{"compound": "Mn2V3F10", "space_group": "C2/m", "method": "r2SCAN+U", "bulk modulus K [GPa]": 46}
{"compound": "orthorhombic Ba9Cd4Sb8Te", "space_group": "Pmc2_1, #26", "method": "r2SCAN+rVV10", "bulk modulus K [GPa]": 33}
{"compound": "monoclinic ScWO4", "space_group": "C2/m, #12", "method": "r2SCAN", "bulk modulus K [GPa]": 217}
{"compound": "sternbergite (AgFe2S3)", "method": "r2SCAN", "bulk modulus K [GPa]": 39}
{"compound": "hexagonal BaZnGa", "space_group": "P6/mmm, #191", "method": "r2SCAN", "bulk modulus K [GPa]": 37}
{"compound": "BaFe2O4", "space_group": "P63", "method": "r2SCAN+U", "bulk modulus K [GPa]": 70}
{"compound": "rhombohedral Ru3OsSi4", "space_group": "R3, #146", "method": "r2SCAN", "bulk modulus K [GPa]": 224}
{"compound": "Hg3CdS4", "space_group": "I-42m", "method": "r2SCAN+rVV10", "bulk modulus K [GPa]": 62}
{"compound": "trigonal LaMnAsO6", "space_group": "P312, #149", "method": "r2SCAN", "bulk modulus K [GPa]": 165}
{"compound": "orthorhombic Ba4MgGe2N6", "space_group": "Fddd, #70", "method": "r2SCAN", "bulk modulus K [GPa]": 75}
{"compound": "RuGa2Al", "space_group": "P42/mnm", "method": "r2SCAN", "bulk modulus K [GPa]": 123}
{"compound": "trigonal Lu5BiPtSn5O21", "space_group": "P-3m1, #164", "method": "r2SCAN", "bulk modulus K [GPa]": 193}